Crystal, Symmetry, Theory, ΔEf [eV atom⁻¹]
NaFeO3, #148, PBEsol, -1.40
MgPdPtCu, #216, r2SCAN, -0.52
SbOCl3, #217, r2SCAN+D4, -1.02
CuCr2S4, Pnnm, PBE, -0.49
Cu2CdHfTe4, #111, r2SCAN, -0.53
chalcopyrite MgSiP2, #122, r2SCAN, -0.53
SrGa2Te4, Cccm, r2SCAN, -0.89
OsBeSi, I4mm, PBE, -0.48
α-ZrNI, Pmmn, r2SCAN, -1.65
Zn2GaHf2N5, R3m, r2SCAN+rVV10, -1.12
LiCeNi4As4, Cmmm, r2SCAN, -0.62
ScCuGe, #189, r2SCAN, -0.71